Computed values

- Ca2(O2)F2 (P-3m1, No. 164): AFQMC on cohesion (with the RPA's size correction) AFQMC atomization energy per atom 4.89 eV per atom, correlation share of E_coh 32 %
- SrSiF6 (R-3m): AFQMC on cohesion (with the RPA's size correction) AFQMC atomization energy per atom 5.25 eV per atom, correlation share of E_coh 25.5 %
- MgIn2GeN4 (I-4, No. 82): AFQMC on cohesion (with the RPA's size correction) AFQMC atomization energy per atom 4.164 eV per atom, correlation share of E_coh 52 %
- SrCuTeF (P4/nmm, No. 129): AFQMC on cohesion (with the RPA's size correction) AFQMC atomization energy per atom 4.22 eV per atom, correlation share of E_coh 34.5 %
- chalcopyrite zinc germanium phosphide (I-42d, No. 122): AFQMC on cohesion (with the RPA's size correction) AFQMC atomization energy per atom 3.379 eV per atom, correlation share of E_coh 52 %
- PbMgO3 (R3c, No. 161): AFQMC on cohesion (with the RPA's size correction) AFQMC atomization energy per atom 4.50 eV per atom, correlation share of E_coh 47.9 %
- Ba2Zn(PO4)2 (C2/m, No. 12): AFQMC on cohesion (with the RPA's size correction) AFQMC atomization energy per atom 5.44 eV per atom, correlation share of E_coh 35 %
- CaMg2P2 (P-3m1, No. 164): AFQMC on cohesion (with the RPA's size correction) AFQMC atomization energy per atom 3.54 eV per atom, correlation share of E_coh 37.6 %
- LiTlCl2 (Cmcm, No. 63): AFQMC on cohesion (with the RPA's size correction) AFQMC atomization energy per atom 3.31 eV per atom, correlation share of E_coh 30.9 %
- Rb3TlF6 (I4/mmm, No. 139): AFQMC on cohesion (with the RPA's size correction) AFQMC atomization energy per atom 3.49 eV per atom, correlation share of E_coh 33.8 %
- BeCdGe2P4 (I-4, No. 82): AFQMC on cohesion (with the RPA's size correction) AFQMC atomization energy per atom 3.57 eV per atom, correlation share of E_coh 49 %
- PbO (lead(II) oxide) (P4/nmm, No. 129): AFQMC on cohesion (with the RPA's size correction) AFQMC atomization energy per atom 4.29 eV per atom, correlation share of E_coh 55 %; vs experiment: cohesive energy = 3.4214 eV per atom (red, 0 K)